We ran r2SCAN meta-GGA on an O vacancy with added S near the interface of amorphous HfO2 on amorphous In2O3 (0.6 Å into the amorphous In2O3 from interface 1) (remark: one site in one model; one charge is only metastable; the glass itself may hold the carrier; includes a wider rearrangement of the stack; the same calculation in HSE06 missed its lab check) and found that its transition level above valence band of amorphous In2O3 (+2/+1) is 1.55 eV.